DFT results

When Al substituting for Ga (9-fold site) in CaNiGa6 (P4/mmm) (1 in 24) is calculated with LDA, the electronic density of states near the Fermi level (within about 0.4 eV) is 0.279 states/eV per atom.
When Cu₇Pt₅ (C2/m) is calculated with r²SCAN, the electronic density of states near the Fermi level (within about 0.4 eV) is 0.612 states/eV per atom.
We ran HISS on a neutral Al vacancy (next to 12 Al) in TiAl6 (C2/m) (56-atom cell) and found that its electronic density of states near the Fermi level (within about 0.4 eV) is 0.436 states/eV per atom.
We ran LDA on Y3MnAl3Si2 (P-62m) (remark: not the ground state) and found that its electronic density of states near the Fermi level (within about 0.4 eV) is 0.538 states/eV per atom, its spin polarization ratio near the Fermi energy is -45.91 % and its largest atomic spin magnetic moment is 1.992 Bohr magnetons.
When a neutral Hf vacancy in MgHf2C (P63/mmc) (32-atom cell) is calculated with TM, the electronic density of states near the Fermi level (within about 0.4 eV) is 0.654 states/eV per atom.
We ran TASK on a neutral Ir-on-Ni antisite in Y2IrNi (P4/mmm) (32-atom cell) and found that its electronic density of states near the Fermi level (within about 0.4 eV) is 0.477 states/eV per atom.
We ran HISS on a neutral P vacancy (9-fold site) in ScNi6P4 (P-6m2) (33-atom cell) and found that its electronic density of states near the Fermi level (within about 0.4 eV) is 0.282 states/eV per atom.
When a Cu substitutional on Mg in As₆Mg₄Rh₇ (Im-3m) (1-in-8 replacement) is calculated with optB88-vdW, the electronic density of states near the Fermi level (within about 0.4 eV) is 0.361 states/eV per atom.
We ran AM05 on a neutral Se vacancy (site 2 of 3) in Sc5TeSe5 (P-1) (33-atom cell) and found that its electronic density of states near the Fermi level (within about 0.4 eV) is 0.495 states/eV per atom.
We ran r²SCAN on a neutral Ru vacancy defect in RuYZn₂ (I4/mmm) (32-site supercell) and found that its electronic density of states near the Fermi level (within about 0.4 eV) is 0.390 states/eV per atom.
We ran SG4 on a neutral Hf vacancy defect (site 1 of 2) in C₂Hf₄SbZn (P-6m2) (32-site supercell) and found that its electronic density of states near the Fermi level (within about 0.4 eV) is 0.482 states/eV per atom.
When a neutral La-on-Rh antisite (site 2 of 3) in La2Rh4AuAs3 (P-4m2) (30-atom cell) is calculated with HISS (remark: doubtful: the average over energy may be far from the value at the Fermi level itself, and can even change the other way), the electronic density of states near the Fermi level (within about 0.4 eV) is 0.334 states/eV per atom.